Computed values

According to rev-vdW-DF2, one Sc atom filling a single Al vacancy 4.2 Å beneath the Al/Ni-terminated (110) facet of NiAl has a signed vertical distance of Sc above the clean slab's top atoms of -4.11 Å, a Sc offset from the lattice site of 0.06 Å, a shortest d(Sc–Ni) of 2.56 Å, a shortest d(Sc–Al) of 2.90 Å, a Bader charge of the scandium atom of 1.34 e and a Δr$_{max}$ (host atoms) of 0.13 Å.